First-principles data

[QSGW with the vertex] W3TeS5 (space group C2/m): bandgap Eg (QSGW + vertex) = 1.35 eV, lowest direct QP bandgap (QSGW incl. vertex correction) = 1.61 eV